Relaxed structures from a DFT study of interstitial H in amorphous In-Si oxide (In:Si = 5:1)

They can include metastable forms and reference structures, such as a clean host or a free molecule. Learned potentials proposed many of the starting structures, and made any amorphous part.

A periodic cell (HIn50O95Si10, charge +1), relaxed in r2SCAN:
156
Lattice="12.6906 0 0 0 12.6906 0 0 0 12.6906" pbc="T T T"
O 9.065 7.004 0.001
Si 6.498 10.408 0.047
O 7.557 11.648 0.018
O 6.11 2.22 0.08
In 3.317 11.964 0.199
O 11.714 10.54 0.306
In 7.701 3.81 0.364
In 10.76 8.303 0.529
O 9.892 3.54 0.648
O 3.373 1.305 0.741
In 1.812 2.901 0.802
O 11.791 6.501 0.773
O 9.123 9.621 0.824
Si 4.346 6.948 0.86
In 7.506 7.989 0.934
O 10.225 0.05 1.129
O 0.518 4.412 1.234
Si 2.495 9.349 1.238
O 3.824 8.454 1.273
In 1.184 6.378 1.394
In 12.367 12.461 1.36
O 5.858 6.786 1.465
O 6.521 9.77 1.546
O 3.312 5.949 1.627
H 9.141 10.048 1.704
O 0.599 1.534 1.904
In 11.209 4.59 1.899
O 1.219 8.543 1.874
O 2.609 10.835 1.872
O 8.11 1.364 2.202
O 7.105 4.277 2.265
Si 9.232 0.237 2.426
O 4.946 12.295 2.467
In 4.306 1.642 2.594
O 2.871 3.335 2.719
O 8.425 7.125 2.687
O 10.7 8.525 2.651
O 8.569 11.498 2.935
O 12.512 11.377 3.089
In 12.516 9.373 3.207
In 6.504 11.091 3.217
In 6.72 6.045 3.428
O 10.771 6.016 3.471
Si 9.851 7.356 3.469
In 3.26 5.259 3.639
O 10.21 0.491 3.724
In 7.388 2.723 3.683
O 12.084 3.637 3.699
O 1.357 6.197 3.718
In 1.234 2.385 3.76
O 4.852 9.918 3.812
In 3.381 11.485 3.759
O 2.845 0.922 4.091
O 5.541 1.963 4.186
O 9.208 3.546 4.17
O 5.154 4.957 4.288
O 3.692 7.639 4.447
In 10.766 2.248 4.614
O 6.355 7.895 4.644
Si 4.923 8.649 4.806
O 1.857 10.35 4.775
O 9.469 7.975 4.922
In 12.484 5.381 4.988
O 12.481 8.361 4.987
O 12.658 1.19 5.087
In 0.146 11.782 5.099
In 9.151 11.803 5.173
In 1.824 7.906 5.267
O 7.262 10.938 5.269
O 1.507 3.755 5.533
O 7.534 5.754 5.562
O 10.941 10.888 5.617
O 4.161 11.903 5.727
In 4.225 1.364 5.827
O 8.595 0.981 5.917
O 7.196 3.143 6.133
In 9.156 4.487 6.057
In 5.746 4.833 6.339
O 10.925 5.683 6.325
In 7.747 7.726 6.333
In 10.875 8.849 6.267
O 4.831 9.252 6.351
O 10.745 2.922 6.589
O 1.001 6.46 6.629
Si 7.431 1.672 6.83
In 0.639 2.153 6.841
O 4.021 5.96 6.807
In 2.718 10.732 6.824
In 5.866 11.216 6.819
O 6.102 0.733 6.919
O 4.439 3.205 6.977
O 0.862 11.638 7.05
O 2.548 1.341 7.205
O 2.386 8.716 7.191
In 2.254 4.905 7.277
O 9.239 8.565 7.551
O 6.386 7.429 7.94
In 4.258 7.732 7.906
O 9.929 12.231 8.035
In 10.199 1.645 8.128
O 0.417 3.933 8.064
O 11.846 9.395 8.135
O 9.036 4.823 8.159
O 12.258 1.117 8.336
O 8.087 1.948 8.33
In 11.133 4.986 8.332
O 4.011 11.52 8.348
In 11.921 11.574 8.299
In 0.863 7.89 8.43
Si 4.589 3.447 8.601
O 6.848 10.433 8.589
O 5.947 4.331 8.719
In 3.158 0.64 9.018
O 3.197 4.163 9.065
O 11.898 6.776 9.145
O 2.681 6.833 9.305
In 10.336 8.49 9.427
In 8.426 11.728 9.358
O 4.678 2.104 9.515
In 7.832 3.874 9.507
O 10.75 3.035 9.685
In 6.885 8.516 9.651
In 0.177 2.821 9.838
O 4.716 8.966 9.762
O 1.471 9.289 9.883
O 8.61 7.394 10.109
In 5.137 11.12 10.073
O 6.673 12.546 10.142
O 1.546 1.235 10.266
O 12.5 11.777 10.338
O 9.529 10.257 10.357
O 0.625 4.502 10.89
In 2.616 5.279 10.866
O 10.277 5.49 10.888
In 3.033 8.271 10.91
O 3.84 0.027 10.953
Si 0.506 0.325 11.144
O 9.396 0.346 11.106
O 8.21 2.726 11.235
Si 8.912 6.252 11.25
In 12.218 6.234 11.305
O 11.539 8.368 11.276
O 7.631 5.243 11.356
In 0.3 9.961 11.416
In 10.247 2.306 11.648
O 12.189 1.478 11.707
In 4.373 2.058 11.651
In 7.361 0.84 11.799
O 6.92 9.135 11.774
O 4.239 6.778 11.937
O 3.118 3.635 12.027
O 1.524 6.861 11.966
O 5.016 10.837 12.245
In 9.769 11.268 12.216
O 2.271 9.728 12.352
O 1.18 12.289 12.434

A periodic cell (HIn50O95Si10, charge +1), relaxed in HSE06:
156
Lattice="12.6906 0 0 0 12.6906 0 0 0 12.6906" pbc="T T T"
O 6.14 2.242 0.031
Si 6.498 10.431 0.043
O 7.558 11.663 0.01
In 3.307 11.988 0.19
In 7.717 3.824 0.338
O 11.716 10.544 0.293
In 10.732 8.28 0.506
O 9.904 3.544 0.63
O 11.797 6.505 0.749
O 3.416 1.314 0.77
In 1.833 2.906 0.835
O 9.128 9.627 0.822
Si 4.34 6.96 0.851
In 7.486 8.009 0.938
O 10.245 0.028 1.154
O 0.532 4.421 1.223
Si 2.5 9.362 1.231
O 3.822 8.463 1.264
In 1.18 6.388 1.363
In 12.378 12.457 1.37
O 5.848 6.798 1.46
O 6.525 9.792 1.541
O 3.3 5.966 1.617
H 9.152 10.043 1.702
O 0.635 1.518 1.909
In 11.227 4.587 1.87
O 1.231 8.551 1.875
O 2.643 10.844 1.863
O 8.123 1.357 2.192
O 7.129 4.285 2.244
Si 9.237 0.232 2.431
O 4.967 12.304 2.549
In 4.296 1.63 2.639
O 10.694 8.499 2.629
O 2.864 3.334 2.74
O 8.408 7.135 2.689
O 8.565 11.504 2.945
O 12.518 11.357 3.087
In 12.493 9.359 3.169
In 6.509 11.076 3.232
In 6.721 6.044 3.421
O 10.76 5.995 3.428
Si 9.848 7.335 3.457
In 7.394 2.719 3.641
In 3.251 5.27 3.611
O 10.195 0.501 3.736
O 12.084 3.611 3.672
O 1.355 6.19 3.721
In 1.239 2.361 3.772
O 4.866 9.904 3.831
In 3.401 11.474 3.781
O 2.865 0.926 4.123
O 5.546 2.01 4.193
O 9.191 3.51 4.193
O 5.137 4.991 4.269
O 3.675 7.653 4.479
In 10.777 2.248 4.611
O 6.346 7.874 4.674
Si 4.921 8.642 4.831
O 1.878 10.4 4.798
O 9.49 7.941 4.917
In 12.507 5.327 4.971
O 12.498 8.436 4.986
O 12.67 1.172 5.087
In 0.138 11.759 5.1
In 9.136 11.814 5.16
In 1.809 7.909 5.28
O 7.259 10.948 5.27
O 1.481 3.741 5.537
O 7.525 5.731 5.569
O 10.914 10.903 5.609
In 4.244 1.35 5.848
O 4.171 11.896 5.757
O 8.593 0.954 5.957
In 9.143 4.453 6.062
O 7.195 3.134 6.158
In 10.864 8.88 6.249
In 5.729 4.806 6.307
O 10.944 5.608 6.28
In 7.748 7.686 6.347
O 4.834 9.248 6.37
O 10.735 2.885 6.581
O 1.005 6.458 6.628
Si 7.433 1.665 6.847
In 0.65 2.121 6.845
O 4.028 5.939 6.822
In 2.706 10.747 6.842
In 5.873 11.203 6.819
O 6.105 0.725 6.933
O 4.446 3.196 6.985
O 0.838 11.624 7.05
O 2.559 1.338 7.216
O 2.379 8.725 7.195
In 2.249 4.899 7.265
O 9.248 8.533 7.529
In 4.252 7.721 7.903
O 6.377 7.447 7.951
In 10.201 1.64 8.131
O 0.424 3.911 8.051
O 11.827 9.398 8.127
O 9.945 12.236 8.093
O 9.069 4.81 8.155
O 12.259 1.117 8.336
O 8.095 1.951 8.34
In 11.163 4.98 8.286
In 11.925 11.578 8.319
In 0.858 7.89 8.427
O 3.974 11.53 8.383
Si 4.594 3.461 8.604
O 6.844 10.438 8.591
O 5.957 4.326 8.724
In 3.163 0.662 9.034
O 3.204 4.186 9.052
O 11.891 6.772 9.12
O 2.684 6.842 9.304
In 10.325 8.492 9.414
In 8.427 11.708 9.37
O 4.661 2.129 9.531
In 7.843 3.88 9.49
O 10.762 3.033 9.68
In 6.855 8.524 9.657
In 0.173 2.818 9.831
O 4.704 8.981 9.771
O 1.441 9.257 9.897
O 8.591 7.419 10.11
In 5.129 11.135 10.077
O 6.687 12.528 10.148
O 1.537 1.236 10.26
O 12.525 11.769 10.344
O 9.539 10.261 10.366
O 0.611 4.52 10.843
In 2.596 5.273 10.852
O 10.266 5.525 10.901
In 3.022 8.268 10.903
O 3.848 0.062 10.97
Si 0.505 0.33 11.145
O 9.398 0.353 11.139
O 8.229 2.742 11.213
Si 8.898 6.272 11.243
O 7.633 5.249 11.346
In 12.21 6.24 11.278
O 11.522 8.364 11.267
In 0.284 9.949 11.416
In 10.25 2.314 11.63
O 12.181 1.477 11.69
In 4.38 2.08 11.668
In 7.375 0.851 11.776
O 6.905 9.152 11.776
O 1.516 6.848 11.949
O 4.227 6.787 11.934
O 3.086 3.624 12.018
O 5.018 10.87 12.249
In 9.771 11.273 12.224
O 2.256 9.726 12.348
O 1.181 12.316 12.445
O 9.029 7.021 12.688

A periodic cell (HIn50O95Si10, charge +1), relaxed in r2SCAN:
156
Lattice="12.6906 0 0 0 12.6906 0 0 0 12.6906" pbc="T T T"
O 8.868 6.467 0.061
Si 6.425 10.315 0.073
In 3.222 11.878 0.159
O 5.726 1.931 0.424
In 8.053 4.326 0.352
O 11.785 10.466 0.354
O 10.047 3.583 0.649
In 10.915 8.354 0.591
O 9.17 9.321 0.551
O 3.165 1.186 0.709
O 11.83 6.502 0.749
In 1.774 2.845 0.783
Si 4.419 6.954 0.872
In 7.651 7.977 0.929
O 0.592 4.426 1.235
O 10.254 12.595 1.172
O 3.857 8.448 1.3
Si 2.515 9.316 1.262
In 1.262 6.37 1.375
In 12.388 12.402 1.382
O 5.93 6.806 1.474
O 3.382 5.947 1.632
O 6.509 9.701 1.567
O 0.512 1.534 1.919
In 11.314 4.631 1.917
O 1.245 8.502 1.893
O 2.571 10.806 1.894
O 8.141 1.283 1.953
O 7.182 4.352 2.189
Si 9.24 0.168 2.42
In 4.462 1.609 2.358
O 4.986 12.228 2.442
O 2.929 3.29 2.657
O 8.494 7.115 2.728
O 10.793 8.526 2.712
O 8.508 11.534 3.035
In 6.507 10.996 3.242
O 12.465 11.382 3.154
In 12.604 9.382 3.263
In 6.75 6.085 3.438
In 7.413 2.724 3.491
O 10.831 6.019 3.5
Si 9.916 7.372 3.501
In 3.301 5.187 3.607
O 10.131 0.539 3.732
In 1.316 2.354 3.737
O 12.158 3.653 3.694
O 1.411 6.176 3.726
In 3.409 11.505 3.734
O 4.838 9.89 3.84
O 2.926 0.927 4.021
O 5.622 1.93 4.056
O 9.201 3.486 4.117
O 5.206 4.935 4.273
In 10.837 2.262 4.54
O 3.744 7.602 4.501
O 6.395 7.911 4.678
Si 4.949 8.638 4.848
O 1.871 10.365 4.756
In 12.519 5.374 5.008
O 9.52 7.988 4.955
O 0.012 1.198 5.057
O 12.533 8.387 5.053
In 0.186 11.798 5.141
In 9.135 11.795 5.204
In 1.863 7.842 5.273
O 7.269 10.885 5.35
O 1.549 3.763 5.535
O 7.559 5.747 5.577
In 4.238 1.358 5.732
O 4.182 11.899 5.708
O 10.957 10.973 5.752
In 9.166 4.442 6.02
O 8.643 0.941 6.052
O 7.237 3.12 6.184
In 5.779 4.779 6.332
O 10.917 5.669 6.304
In 10.904 8.883 6.297
In 7.801 7.718 6.35
O 4.854 9.258 6.389
O 10.776 2.905 6.516
O 1.021 6.431 6.637
In 0.624 2.203 6.82
In 2.748 10.693 6.788
O 6.083 0.732 6.921
Si 7.423 1.648 6.861
O 4.452 3.149 6.93
O 4.086 5.926 6.856
In 5.865 11.229 6.865
O 2.53 1.353 7.137
O 0.912 11.634 7.091
O 2.42 8.682 7.187
In 2.277 4.901 7.3
O 9.273 8.571 7.584
In 4.302 7.71 7.928
In 10.177 1.655 8.044
O 6.452 7.522 7.981
O 0.36 3.956 8.076
O 9.052 4.698 8.132
O 11.885 9.427 8.151
O 9.902 12.274 8.176
O 12.246 1.143 8.293
In 11.109 5.066 8.328
O 4.026 11.52 8.315
In 11.892 11.598 8.261
O 8.017 1.843 8.422
In 0.896 7.906 8.434
Si 4.588 3.351 8.564
O 5.95 4.211 8.702
O 6.808 10.653 8.82
In 3.025 0.59 8.945
O 3.195 4.062 9.04
O 11.935 6.818 9.122
O 2.692 6.77 9.301
O 4.662 1.988 9.479
In 7.842 3.748 9.517
In 10.374 8.596 9.463
In 8.429 11.934 9.585
O 10.607 2.924 9.733
In 6.909 8.598 9.693
O 4.698 8.957 9.744
H 6.254 0.841 9.786
In 0.06 2.811 9.833
O 1.533 9.28 9.895
In 5.044 11.103 10.103
O 8.676 7.564 10.232
O 1.488 1.247 10.256
O 12.48 11.768 10.297
O 6.559 0.154 10.407
O 9.528 10.342 10.359
O 10.3 5.521 10.74
In 2.602 5.203 10.84
O 0.587 4.476 10.885
In 3.056 8.211 10.925
O 3.699 12.616 10.882
O 7.619 5.235 10.997
Si 0.455 0.315 11.123
Si 8.906 6.227 11.118
O 9.263 0.322 11.332
In 12.235 6.249 11.277
O 11.599 8.367 11.264
In 0.332 9.98 11.398
O 8.068 2.757 11.546
In 4.279 1.919 11.641
O 12.143 1.456 11.705
In 10.173 2.23 11.7
O 6.789 9.05 11.786
O 1.565 6.814 11.948
O 3.099 3.563 11.995
O 4.29 6.78 11.954
O 4.971 10.823 12.247
In 9.7 11.1 12.337
In 7.384 0.916 12.442
O 2.291 9.694 12.373
O 1.111 12.23 12.397
O 7.498 11.533 12.656

A periodic cell (HIn50O95Si10, charge +1), relaxed in HSE06:
156
Lattice="12.6906 0 0 0 12.6906 0 0 0 12.6906" pbc="T T T"
O 8.827 6.477 0.048
Si 6.42 10.327 0.07
In 3.213 11.891 0.151
In 8.082 4.342 0.334
O 11.787 10.45 0.346
O 5.729 1.913 0.419
O 9.173 9.312 0.549
O 10.065 3.594 0.635
In 10.911 8.35 0.571
O 3.184 1.19 0.726
O 11.844 6.513 0.722
In 1.795 2.85 0.808
Si 4.424 6.992 0.885
In 7.644 7.992 0.938
O 0.613 4.44 1.221
O 10.273 12.565 1.194
In 1.269 6.383 1.335
O 3.857 8.473 1.332
Si 2.517 9.333 1.267
In 12.4 12.397 1.39
O 5.926 6.833 1.5
O 3.377 5.976 1.621
O 6.513 9.718 1.564
O 8.165 1.282 1.929
O 0.545 1.52 1.921
In 11.341 4.631 1.888
O 1.253 8.508 1.897
O 2.59 10.824 1.89
O 7.209 4.372 2.168
Si 9.246 0.165 2.42
In 4.466 1.595 2.378
O 5.003 12.234 2.497
O 2.924 3.291 2.668
O 8.488 7.121 2.734
O 10.792 8.503 2.695
O 8.498 11.549 3.042
O 12.475 11.364 3.147
In 12.581 9.37 3.236
In 6.509 10.988 3.253
In 7.427 2.724 3.425
In 6.753 6.092 3.44
O 10.837 6.002 3.455
Si 9.922 7.35 3.491
In 3.304 5.192 3.569
O 10.115 0.553 3.738
In 1.328 2.328 3.745
O 12.162 3.628 3.663
O 1.423 6.166 3.734
In 3.425 11.506 3.753
O 4.853 9.89 3.867
O 2.961 0.942 4.036
O 5.641 1.974 4.041
O 9.184 3.45 4.138
O 5.193 4.973 4.263
In 10.848 2.264 4.534
O 3.733 7.627 4.539
O 6.389 7.902 4.715
O 1.888 10.433 4.776
Si 4.95 8.644 4.879
In 12.546 5.323 4.979
O 9.547 7.95 4.954
O 0.023 1.181 5.053
O 12.558 8.456 5.058
In 0.168 11.779 5.14
In 9.114 11.815 5.197
In 1.852 7.831 5.288
O 7.257 10.915 5.351
O 1.522 3.739 5.54
O 7.555 5.729 5.586
In 4.252 1.351 5.746
O 10.923 10.978 5.723
O 4.185 11.904 5.734
In 9.153 4.404 6.022
O 8.636 0.923 6.1
O 7.234 3.121 6.222
O 10.936 5.597 6.239
In 5.766 4.765 6.309
In 10.897 8.914 6.28
In 7.806 7.683 6.367
O 4.857 9.265 6.415
O 10.765 2.862 6.507
O 1.022 6.417 6.634
In 0.627 2.168 6.824
In 2.728 10.712 6.8
O 6.081 0.732 6.937
Si 7.42 1.65 6.885
O 4.457 3.143 6.932
O 4.089 5.911 6.872
In 5.862 11.229 6.871
O 0.877 11.622 7.088
O 2.534 1.349 7.151
O 2.409 8.693 7.188
In 2.276 4.885 7.274
O 9.287 8.542 7.564
In 4.294 7.704 7.926
In 10.169 1.646 8.049
O 6.444 7.535 7.989
O 0.355 3.929 8.066
O 9.107 4.684 8.125
O 11.863 9.433 8.147
O 9.912 12.276 8.225
O 12.238 1.141 8.294
In 11.156 5.078 8.252
O 3.994 11.531 8.338
In 11.893 11.602 8.288
O 8.016 1.855 8.44
In 0.897 7.909 8.436
Si 4.594 3.362 8.564
O 5.958 4.207 8.703
O 6.796 10.656 8.832
In 3.035 0.615 8.963
O 3.194 4.073 9.016
O 11.938 6.812 9.094
O 2.696 6.773 9.303
O 4.65 2.012 9.496
In 7.861 3.763 9.498
In 10.358 8.603 9.452
In 8.431 11.918 9.607
O 10.594 2.886 9.748
In 6.871 8.597 9.704
O 4.682 8.966 9.744
H 6.279 0.839 9.782
In 0.028 2.795 9.825
O 1.517 9.249 9.914
In 5.032 11.11 10.103
O 8.654 7.582 10.223
O 1.472 1.243 10.252
O 12.502 11.753 10.307
O 6.57 0.15 10.4
O 9.54 10.346 10.374
O 10.29 5.554 10.748
O 0.552 4.478 10.84
In 2.553 5.176 10.802
In 3.052 8.198 10.924
O 3.709 12.641 10.896
O 7.629 5.232 10.973
Si 0.452 0.313 11.129
Si 8.893 6.247 11.105
O 11.589 8.361 11.245
In 12.22 6.251 11.251
O 9.254 0.315 11.36
In 0.325 9.965 11.399
O 8.075 2.765 11.557
O 12.127 1.44 11.7
In 4.281 1.936 11.657
In 10.164 2.22 11.7
O 6.784 9.063 11.788
O 1.564 6.785 11.921
O 3.067 3.555 11.977
O 4.31 6.84 11.974
O 4.969 10.842 12.246
In 7.384 0.919 12.428
O 2.284 9.686 12.378
In 9.694 11.095 12.351
O 1.108 12.243 12.409
O 7.493 11.539 12.657

A periodic cell (HIn50O95Si10, charge +1), relaxed in r2SCAN:
156
Lattice="12.6906 0 0 0 12.6906 0 0 0 12.6906" pbc="T T T"
O 9.012 6.725 0.054
Si 6.423 10.319 0.052
O 6.037 2.283 0.206
In 3.28 11.951 0.196
In 7.746 3.958 0.319
O 11.796 10.498 0.379
In 10.688 8.188 0.507
O 9.915 3.549 0.632
O 3.374 1.281 0.73
O 11.812 6.456 0.744
O 9.114 9.43 0.653
In 1.828 2.878 0.793
Si 4.383 6.945 0.855
In 7.602 8.004 0.957
O 0.558 4.397 1.24
Si 2.513 9.335 1.245
O 10.256 12.638 1.163
O 3.849 8.451 1.265
In 1.211 6.366 1.38
In 12.395 12.429 1.368
O 5.898 6.792 1.451
O 3.344 5.953 1.632
O 6.469 9.733 1.558
O 8.121 1.313 1.943
O 0.62 1.512 1.906
In 11.24 4.587 1.88
O 1.254 8.517 1.895
O 2.608 10.824 1.883
O 7.134 4.304 2.228
Si 9.23 0.206 2.4
O 4.971 12.281 2.458
In 4.362 1.648 2.552
O 10.707 8.447 2.638
O 2.906 3.327 2.705
O 8.432 7.085 2.73
O 8.489 11.572 3.014
In 12.458 9.387 3.093
O 12.5 11.392 3.133
In 6.493 11.025 3.233
In 6.707 6.058 3.421
In 7.424 2.701 3.544
O 10.778 5.971 3.49
Si 9.864 7.321 3.49
In 3.259 5.258 3.641
O 10.13 0.556 3.714
O 12.124 3.628 3.681
O 1.359 6.201 3.709
In 1.276 2.373 3.751
O 4.834 9.899 3.83
In 3.403 11.502 3.757
O 2.91 0.943 4.082
O 5.631 1.926 4.143
O 9.206 3.485 4.138
O 5.16 4.941 4.278
O 3.694 7.626 4.498
In 10.824 2.252 4.589
O 6.353 7.893 4.67
Si 4.921 8.644 4.84
O 1.911 10.388 4.802
O 9.497 7.96 4.941
In 12.499 5.364 4.986
O 12.488 8.493 4.958
O 0.005 1.175 5.075
In 0.172 11.748 5.136
In 1.796 7.949 5.233
In 9.124 11.806 5.168
O 7.264 10.884 5.33
O 1.528 3.77 5.533
O 7.541 5.745 5.562
O 10.926 10.967 5.704
O 4.207 11.908 5.728
In 4.256 1.353 5.809
O 8.644 0.948 6.026
In 9.155 4.458 6.027
O 7.233 3.127 6.177
In 5.767 4.8 6.325
O 10.92 5.658 6.306
In 7.771 7.716 6.335
In 10.875 8.896 6.262
O 4.839 9.267 6.381
O 10.762 2.919 6.556
O 0.996 6.481 6.594
In 0.656 2.175 6.825
O 4.059 5.93 6.843
In 2.751 10.724 6.821
Si 7.445 1.66 6.863
In 5.885 11.217 6.866
O 6.114 0.726 6.964
O 4.476 3.167 6.953
O 0.891 11.624 7.09
O 2.558 1.344 7.183
O 2.396 8.708 7.185
In 2.246 4.945 7.302
O 9.242 8.583 7.557
In 4.265 7.721 7.909
O 6.412 7.506 7.957
In 10.202 1.642 8.074
O 0.399 3.953 8.059
O 9.032 4.768 8.137
O 11.854 9.402 8.129
O 9.933 12.258 8.172
O 12.273 1.132 8.31
In 11.111 5.011 8.326
O 4.03 11.543 8.347
In 11.92 11.578 8.307
O 8.057 1.89 8.399
In 0.862 7.906 8.414
Si 4.605 3.412 8.578
O 5.954 4.299 8.715
O 6.814 10.603 8.811
In 3.104 0.64 9.003
O 3.198 4.092 9.047
O 11.911 6.784 9.119
O 2.664 6.783 9.282
In 10.342 8.52 9.433
O 4.726 2.053 9.489
In 7.843 3.816 9.507
In 8.472 11.844 9.562
H 6.337 0.824 9.7
O 10.7 2.982 9.686
In 6.885 8.543 9.689
O 4.677 8.954 9.743
In 0.136 2.81 9.819
O 1.471 9.265 9.898
In 5.062 11.096 10.107
O 8.63 7.446 10.165
O 6.613 0.127 10.323
O 1.526 1.241 10.266
O 12.517 11.757 10.34
O 9.551 10.274 10.372
In 2.616 5.239 10.848
O 10.284 5.479 10.793
O 3.811 0.016 10.933
O 0.618 4.474 10.885
In 3.021 8.231 10.915
Si 0.496 0.317 11.143
O 7.619 5.206 11.209
Si 8.913 6.213 11.203
O 9.335 0.284 11.291
O 8.17 2.686 11.315
In 12.229 6.224 11.27
O 11.546 8.338 11.268
In 0.293 9.932 11.436
O 12.17 1.46 11.702
In 4.399 2.032 11.652
In 10.229 2.271 11.651
O 6.786 9.043 11.777
O 4.248 6.758 11.933
O 3.126 3.6 12.002
O 1.536 6.83 11.951
O 4.96 10.812 12.235
In 7.447 0.881 12.282
In 9.749 11.099 12.345
O 2.274 9.712 12.36
O 1.185 12.298 12.432
O 7.483 11.541 12.609

A periodic cell (HIn50O95Si10, charge +1), relaxed in HSE06:
156
Lattice="12.6906 0 0 0 12.6906 0 0 0 12.6906" pbc="T T T"
O 8.979 6.748 0.045
Si 6.423 10.341 0.047
O 6.087 2.305 0.131
In 3.284 11.979 0.197
In 7.765 3.951 0.293
O 11.797 10.535 0.347
In 10.66 8.157 0.49
O 9.933 3.548 0.617
O 11.816 6.453 0.723
O 9.122 9.431 0.653
O 3.427 1.298 0.761
In 1.853 2.885 0.826
Si 4.38 6.967 0.855
In 7.592 8.029 0.966
O 0.577 4.407 1.236
Si 2.51 9.349 1.238
O 10.264 12.631 1.18
O 3.841 8.463 1.27
In 1.209 6.378 1.353
In 12.401 12.43 1.369
O 5.89 6.817 1.46
O 3.336 5.972 1.624
O 6.473 9.761 1.552
O 8.132 1.323 1.937
O 0.657 1.5 1.909
In 11.26 4.583 1.852
O 1.254 8.529 1.89
O 2.636 10.835 1.872
O 7.154 4.317 2.199
Si 9.228 0.214 2.4
O 4.977 12.29 2.535
In 4.334 1.632 2.617
O 10.714 8.422 2.622
O 2.896 3.325 2.733
O 8.424 7.097 2.733
O 8.474 11.593 3.018
In 12.445 9.375 3.082
O 12.513 11.372 3.119
In 6.492 11.019 3.247
O 10.774 5.951 3.45
In 6.711 6.06 3.413
In 7.423 2.7 3.488
Si 9.868 7.302 3.48
In 3.257 5.269 3.611
O 10.116 0.568 3.719
O 12.117 3.604 3.659
O 1.362 6.192 3.714
In 1.269 2.355 3.764
In 3.412 11.487 3.781
O 4.847 9.89 3.853
O 2.914 0.945 4.123
O 5.634 1.976 4.152
O 9.175 3.453 4.169
O 5.149 4.978 4.261
O 3.681 7.642 4.53
In 10.819 2.254 4.589
O 6.346 7.877 4.701
O 1.916 10.425 4.819
O 9.52 7.924 4.939
Si 4.921 8.64 4.866
In 12.514 5.324 4.965
O 12.503 8.538 4.962
O 0.003 1.162 5.075
In 0.15 11.734 5.126
In 9.105 11.822 5.154
In 1.787 7.942 5.252
O 7.254 10.906 5.329
O 1.498 3.749 5.539
O 7.532 5.725 5.572
O 10.894 10.964 5.663
In 4.264 1.34 5.839
O 4.204 11.903 5.76
In 9.136 4.423 6.04
O 8.629 0.925 6.057
O 7.225 3.125 6.224
In 10.864 8.921 6.247
In 5.75 4.782 6.297
O 10.934 5.585 6.263
In 7.773 7.68 6.35
O 4.841 9.265 6.402
O 10.743 2.879 6.554
O 0.999 6.471 6.597
In 0.66 2.141 6.83
In 2.728 10.739 6.838
Si 7.442 1.654 6.885
O 4.061 5.914 6.858
In 5.883 11.207 6.867
O 6.11 0.719 6.984
O 4.476 3.165 6.961
O 0.857 11.613 7.075
O 2.563 1.34 7.203
O 2.387 8.718 7.191
In 2.243 4.929 7.284
O 9.252 8.553 7.538
In 4.258 7.712 7.91
O 0.403 3.929 8.048
O 6.403 7.519 7.968
In 10.204 1.635 8.089
O 9.071 4.753 8.14
O 11.835 9.405 8.123
O 9.954 12.258 8.208
O 12.275 1.128 8.313
In 11.146 5.005 8.277
In 11.931 11.58 8.331
O 8.064 1.887 8.413
In 0.858 7.902 8.413
O 3.99 11.549 8.379
Si 4.609 3.429 8.582
O 5.963 4.298 8.723
O 6.803 10.601 8.813
In 3.12 0.664 9.026
O 3.202 4.114 9.037
O 11.904 6.779 9.098
O 2.67 6.792 9.287
In 10.332 8.518 9.422
O 4.713 2.08 9.503
In 7.854 3.824 9.494
In 8.482 11.818 9.564
H 6.373 0.812 9.669
O 10.72 2.97 9.689
In 6.854 8.543 9.698
In 0.136 2.804 9.812
O 4.664 8.962 9.75
O 1.444 9.231 9.911
In 5.053 11.101 10.106
O 8.61 7.459 10.159
O 6.632 0.117 10.295
O 1.525 1.247 10.263
O 12.561 11.749 10.342
O 9.564 10.271 10.378
O 0.603 4.488 10.843
In 2.592 5.231 10.834
O 10.275 5.508 10.807
In 3.011 8.225 10.912
O 3.833 0.049 10.952
Si 0.509 0.319 11.147
O 7.625 5.204 11.202
Si 8.9 6.229 11.197
In 12.219 6.226 11.248
O 9.341 0.276 11.296
O 8.211 2.696 11.288
O 11.532 8.332 11.266
In 0.28 9.919 11.434
In 10.243 2.268 11.641
O 12.167 1.446 11.695
In 4.408 2.06 11.665
O 6.783 9.065 11.778
O 1.53 6.813 11.937
O 4.244 6.781 11.94
O 3.098 3.594 11.995
In 7.46 0.886 12.221
O 4.962 10.838 12.233
O 2.259 9.705 12.356
In 9.753 11.1 12.354
O 1.205 12.328 12.443
O 7.481 11.56 12.604
